First-principles data

AuPd2Sn in I-4m2 by GGA-PBEsol → resistivity times mean free path, ρλ (in the basal plane) 12.05 10⁻¹⁶ Ω m², resistivity times mean free path, ρλ (along c) 9.003 10⁻¹⁶ Ω m²
Pb2TiF8 in C2/m by rVV10 → formation energy -2.99 eV per atom
orthorhombic InVO₄ by PBEsol+DMFT → largest lasting moment of a d shell in the paramagnet 0.050 μB, largest instantaneous moment of a d shell 1.478 μB
ordered In₀.₅Al₀.₅Bi in P-4m2 by GGA-PBEsol → volume 34.9 Å³ per atom
TiRu₅Al₄ in P4/mmm by GGA-PBEsol → density of states within about 0.2 eV of the Fermi level 0.758 states/eV per atom, shear modulus (Hill average) 110.8 GPa, Young's modulus (Hill average) 285.1 GPa, elastic constant C11 358.2 GPa, elastic constant C12 152.8 GPa, elastic constant C13 153.8 GPa
NaHgSe in C2/m by r²SCAN → volume 28.6 Å³ per atom
Mg₃ZrTi₂N₆ in C2/m by RPA@r2SCAN → formation energy -1.44 eV per atom
NiAlIn in F-43m by GGA-PBEsol → highest zone-centre vibration of the computed cell 257.2 cm⁻¹, energy of mixing from NiIn2 and NiAl2 in the Fm-3m structure 59.74 meV/atom
Ta3NbVN5 in P3m1 by PBEsol+DMFT → largest lasting moment of a d shell in the paramagnet 0.054 μB, largest instantaneous moment of a d shell 1.687 μB, mass enhancement of the quasiparticles 1.122
Li2SnGeSeS3 in Cm by GGA-PBEsol → formation energy -0.77 eV per atom
Zn₄SSe₂Te in Pmm2, shear strain of +3.6% between the [100] and [010] directions by r²SCAN → lowest optical phonon at the zone centre (negative if imaginary) 52.98 cm⁻¹
AgAl₄ in R-3m by HSEsol → density of states within about 0.2 eV of the Fermi level 0.255 states/eV per atom
CuInSiTe4 in I-4 by v2-sregTM → computed band gap 1.23 eV
Sn₂MoS₂Se₄ in P-3m1 by r2SCAN+rVV10 (remark: doubtful: two programs disagree under rVV10) → density 5.492 g/cm³, mean distance to the nearest neighbour 2.624 Å, lattice constant a 3.733 Å, lattice constant c 17.87 Å
ZrPbS₃Se in Cmc2₁ by r2SCAN+D3(BJ) → volume 24.7 Å³ per atom
ordered W₀.₂₅Mo₀.₇₅Se₂ in P-6m2, uniaxial [11-20] strain of +1.5% by rVV10 → volume 21.5 Å³ per atom
Cs₂HgF₅ in P4/mmm by HSE → computed band gap 0.00 eV
Ta₂TiSi₃C₆ in P3m1 by r2SCAN+SOC → computed band gap 0.00 eV
Lu₂BiSbO₆ in R3 by r²SCAN → volume 16.7 Å³ per atom
Hg₃Be₂Se₅ in R3m by SevenNet-0 (machine-learned potential) (remark: without LO-TO splitting) → highest zone-center phonon frequency 511 cm⁻¹
Rb2BeO2 in I4/mmm, on the lattice of K2BeO2 by GGA-PBEsol → computed band gap 2.92 eV
Li₃BrICl in Cc, +1.5% (100) biaxial strain by GGA-PBEsol → energy relative to the unstrained cell 1.219 meV/atom, mean in-plane stress, positive in tension 0.511 GPa
In₂Ga₂S₃Se in Cm by rVV10 → lowest optical phonon at the zone centre (negative if imaginary) 50.87 cm⁻¹
Cs₂H₂FCl₃ in Fmm2, uniaxial [100] strain of +1.2% by DFT-LDA → volume 25.1 Å³ per atom
CoAgCu₃ in R3m by r²SCAN → volume 12.7 Å³ per atom
Na₂CdZrO₄ in I-4 by HSE → volume 16.2 Å³ per atom
K₂AgSbO₄ in I-4, +2% (001) biaxial strain by r2SCAN+SOC → energy relative to the unstrained cell 3.475 meV/atom, mean in-plane stress, positive in tension 1.558 GPa
Sc₄SeS₃Cl₄ in Fmm2 by r2SCAN+rVV10 → formation energy -2.35 eV per atom
TiN in P-6m2 by r2SCAN+SOC → density of states within about 0.2 eV of the Fermi level 0.457 states/eV per atom, largest spin moment on one atom 0.613 μB, largest orbital moment on one atom, in size 0.009 μB
B4PAs2Sb in Pmm2 by r²SCAN → mean electron effective mass 0.29 electron masses
V₃W₂Al in P4/mmm by GGA-PBEsol (remark: without LO-TO splitting) → highest zone-center phonon frequency 354 cm⁻¹
AgCuBr₆ in R-3 by TASK → density of states within about 0.2 eV of the Fermi level 0.964 states/eV per atom